DFT results

1. ordered Mg₀.₂₅Zn₀.₇₅S₀.₇₅Te₀.₂₅ (Amm2, No. 38): GGA-PBE mean distance from Mg to its 4 nearest neighbours 2.510 Å
2. ordered Hg₀.₂₅Mg₀.₃₇₅Zn₀.₃₇₅S₀.₅Se₀.₅ (P1, No. 1): GGA-PBE mean distance from Mg to its 4 nearest neighbours 2.526 Å
3. Hg₂Mg₃Se₆Zn (P1, No. 1): GGA-PBEsol mean distance from Mg to its 4 nearest neighbours 2.567 Å
4. Al2Ga2MgZnO8 (Imm2): r²SCAN mean distance from Mg to its 4 nearest neighbours 1.957 Å